Simulation summary

a shorted thin-film capacitor of wurtzite-structured GaN(0001) with O-terminated RuO$_2$(101) as top and bottom electrodes (8 cation planes thick, rutile RuO2 strained to fit the film, single domain, at the interface that the polarization points toward) was studied in r²SCAN+rVV10 (remark: not checked against measurements; the electrode is strained by up to 5.2%; an electrode reconstructed; an interface reacted), where its number of contacts per unit area between film Ga and electrode O atoms equals 8.6 per nm², its d$_{min}$(Ga_film–O_electrode) equals 1.86 Å, its avg. contact length, film Ga to electrode O equals 1.91 Å, its number of contacts per unit area between film Ga and electrode Ru atoms equals 5.7 per nm², its d$_{min}$(Ga_film–Ru_electrode) equals 2.63 Å and its avg. contact length, film Ga to electrode Ru equals 2.78 Å.